{"formula": "NaRbS2Zn", "sg": "No. 156", "xc": "hybrid DFT (HSE06)", "formation enthalpy [eV atom⁻¹]": -0.95}
{"formula": "FeIr7", "sg": "No. 225", "xc": "BEEF-vdW", "remark": "not the ground state", "formation enthalpy [eV atom⁻¹]": -0.02}
{"formula": "Al3Hf2Ir3Mg3Zr", "sg": "No. 44", "xc": "PET-OMAD-S (machine-learned potential)", "formation enthalpy [eV atom⁻¹]": -0.57}
{"formula": "FeNbTa", "sg": "No. 74", "xc": "vdW-DF-cx", "formation enthalpy [eV atom⁻¹]": 0.00}